Within SOGGA, a (100) film of BaCoSi2 (about 10 Å thick (on the ordered crystal's own axes), with Sr for the outermost Ba) is found to have a work function φ of 3.49 eV.